Calculated properties

1. (11-23)-oriented YAl3Ge3 surface [R-3]: r2SCAN surface energy σ 0.71 J/m2
2. (110)-oriented ordered Ta0.75Nb0.25Tc surface [Im-3m]: r2SCAN surface energy σ 3.15 J/m2
3. (100)-oriented ordered Cd0.5Zn0.5O surface [Pna21]: r2SCAN surface energy σ 0.96 J/m2
4. SrOs3RhB4 [Pc], (30-1) surface: r2SCAN surface energy σ 1.97 J/m2
5. NiHf3Se6 [P63cm], (10-13) surface, no spin: r²SCAN+rVV10 (remark: may be polar) surface energy σ 0.72 J/m2
6. (100)-oriented Ba2MoO5 surface [Pna21]: r2SCAN surface energy σ 0.55 J/m2
7. (NO)(B2F7) [P1], (010) slab: r²SCAN+rVV10 surface energy σ 0.21 J/m2
8. (0001)-oriented Au10Ga2Al33N35 surface [P3m1]: PBEsol surface energy σ 0.99 J/m2